Compound; Method; Remark; Thermochemical threshold energy at 0 K [eV]
gas-phase dissociative ionization e⁻ + TeH(NHtBu) → TeH⁺ + NHtBu + 2 e⁻; PBE0-D3(BJ)//ωB97X-D3(BJ); not checked against measurements; 10.96
neutral loss of CO on electron ionization of gaseous Cr(CO)5(NH3) (products: Cr(CO)4(NH3)⁺ + CO + 2 e⁻); PBE0-D3(BJ)//ωB97X-D3(BJ); "not checked against measurements; the double hybrid and the other functionals disagree; a ground state's spin is unsure"; 8.48
the gas-phase ion-pair formation e⁻ + WOCl4(AsH3) → WOCl4⁻ + AsH3⁺ + e⁻; CCSD(T)//ωB97X-D3(BJ); "not checked against measurements; some of this molecule's thresholds have a large triples correction"; 6.31
the gas-phase dissociative ionization e⁻ + ScH(iPr)2 → ScH(iPr) + iPr⁺ + 2 e⁻; B2GP-PLYP-D3(BJ)//ωB97X-D3(BJ); not checked against measurements; 10.03